| formula | space group | case | method | remark | energy of formation [eV per atom] | experiment |
|---|---|---|---|---|---|---|
| ordered In$_{0.25}$Ga$_{0.75}$P | No. 8 | - | MACE-MPA-0 (machine-learned potential) | - | -0.36 | - |
| ScAlO$_{3}$ | No. 12 | - | SevenNet-0 (machine-learned potential) | - | -3.22 | - |
| ordered NaCl$_{0.6}$Br$_{0.4}$ | No. 12 | - | PBE+D3 | doubtful: it includes the strain energy of another functional's geometry | -1.90 | - |
| ordered YAl$_{0.5}$In$_{2.5}$ | No. 139 | - | DFT (PBE) | - | -0.40 | - |
| TiPt2TeSSe4 | - | sheet | PET-OMat-S (machine-learned potential) | - | -0.54 | - |
| CaMgTe$_{4}$ | No. 14 | - | SevenNet-0 (machine-learned potential) | - | -0.80 | - |
| ZrPbPBr | No. 31 | 2D sheet, 1-layer-thick film | PET-OMat-S (machine-learned potential) | doubtful: it includes the strain energy of another functional's geometry | -0.73 | - |
| Sr$_{2}$ZrTiO$_{6}$ | No. 99 | - | DFT (PBE) | - | -3.17 | - |
| Pb$_{4}$HfZr$_{3}$S$_{12}$ | No. 6 | - | DFT (r2SCAN) | doubtful: it includes the strain energy of another functional's geometry | -1.35 | - |
| TiNbGe2Si2 | C2 | - | MACE-MPA-0 (machine-learned potential) | - | -0.47 | - |
| ScAlBr$_{2}$Cl$_{4}$ | No. 2 | - | DFT (PBE) | - | -1.61 | - |
| PdTiMoSe6 | Cm | sheet, 1 layer | PBE+D3(BJ) | - | -0.48 | - |
| Li3PSe2S2 | Fmm2 | - | PBE+D3(BJ) | - | -0.89 | - |
| KNaBi8O12I2 | Immm | - | RPBE | doubtful: it includes the strain energy of another functional's geometry | -0.87 | - |
| MgMn6AlGa2As3 | P-6m2 | - | DFT (PBE) | - | -0.19 | - |
| Pt$_{6}$GeSi$_{2}$ | No. 174 | - | DFT (PBEsol) | - | -0.58 | - |
| TiNbRu$_{4}$Al$_{2}$ | No. 166 | - | PET-MAD-S 1.6 (machine-learned potential) | - | -0.84 | - |
| Nb$_{5}$S$_{8}$ | No. 12 | - | PBE+D3(BJ) | - | -1.26 | - |
| PbFCl-type CaHBr | - | - | MACE-MPA-0 (machine-learned potential) | doubtful: it includes the strain energy of another functional's geometry | -1.45 | - |
| Cr$_{2}$Ti$_{2}$HfZrN$_{6}$ | No. 5 | - | MACE-MPA-0 (machine-learned potential) | - | -1.29 | - |
| In4Ga2Al2SbAs7 | Amm2 | - | MACE-MPA-0 (machine-learned potential) | - | -0.28 | - |
| ordered Ge$_{0.75}$Si$_{0.25}$ | No. 12 | - | DFT (PBEsol) | - | 0.03 | - |
| YRe$_{2}$SiC | No. 63 | - | MS2 | doubtful: it includes the strain energy of another functional's geometry | -0.37 | - |
| β-Ga2O3 | C2/m | - | DFT (PBEsol) | doubtful: it includes the strain energy of another functional's geometry | -1.88 | formation enthalpy = -1083.5 kJ/mol, or -2.2459 eV/atom (298 K) |